Computed values

At the r²SCAN+rVV10 level, a Hf atom (bonded to 4 N, and to 2 O of the surface) of intact adsorbed Hf(NMe2)4 on bare monoclinic HfO2(001) (coverage 0.95 per nm²) (remark: the surface is metastable, as it has a lower form; partly dissociated, with a bond stretched by over 18%; includes a rearrangement of the slab) shows a shortest bond length Hf-N of 2.06 Å, a longest bond length Hf-N of 2.42 Å, a shortest bond length Hf-O (to the surface) of 2.17 Å, a longest bond length Hf-O (to the surface) of 2.21 Å and a height above the adsorbate-free surface's top heavy atom of 1.7 Å.